compound & symmetry & functional & net spin moment [μ_B/atom] \\
\hline
Ba₂SrSi₆ & P3̄m1 & DFT (PBE) & 0.00 \\